Calculated properties

Calculations on Ba2CrF6 (space group P21/c) with r2SCAN+U yield a mean local plus induced spin moment per Cr atom of 4 μ_B.
Calculations on MnIrO4 (space group I41md) with r2SCAN yield a mean local plus induced spin moment per Mn atom of 2.03 μ_B.
With r2SCAN, we obtain for Fr2MnH5 (space group I4mm) a mean local plus induced spin moment per Mn atom of 4 μ_B.
Calculations on La2Fe3CoSi4 (space group P-4m2) with r2SCAN yield a mean local plus induced spin moment per Co atom of 1.01 μ_B.
Calculations on Cs2TcBr6 (space group Fm-3m) with r2SCAN+rVV10 yield a mean local plus induced spin moment per Tc atom of 3 μ_B.
With r2SCAN, we obtain for MnAlPa2O8 (space group C2/m) a mean local plus induced spin moment per Mn atom of 4 μ_B.
Calculations on Nb2CoPt (space group P4/mmm) with r2SCAN yield a mean local plus induced spin moment per Co atom of 0.96 μ_B.
With r2SCAN, we obtain for YMn2Si2C (space group P4/mmm) a mean local plus induced spin moment per Mn atom of 2.28 μ_B.
With r2SCAN+U, we obtain for MnSeO3 (space group Pnma) a mean local plus induced spin moment per Mn atom of 5 μ_B.
With r2SCAN, we obtain for VAlB4 (space group Immm) a mean local plus induced spin moment per V atom of 0.89 μ_B.
Calculations on RaFe2I8 (space group P-1) with r2SCAN+U+rVV10 yield a mean local plus induced spin moment per Fe atom of 5 μ_B.
Calculations on KFeCrF6 (space group C2/c) with r2SCAN+U yield a mean local plus induced spin moment per Fe atom of 4 μ_B and a mean local plus induced spin moment per Cr atom of 3 μ_B.
With r2SCAN, we obtain for PdZrF6 (space group P-31c) a mean local plus induced spin moment per Pd atom of 2 μ_B.
With r2SCAN+U, we obtain for Na2CrCl4 (space group P21/c) a mean local plus induced spin moment per Cr atom of 4 μ_B.
Calculations on MgMnCrS4 (space group C2/c) with r2SCAN yield a mean local plus induced spin moment per Mn atom of 4 μ_B and a mean local plus induced spin moment per Cr atom of 3 μ_B.
With r2SCAN, we obtain for Ca2AgWO6 (space group P21/c) a mean local plus induced spin moment per Ag atom of 1 μ_B.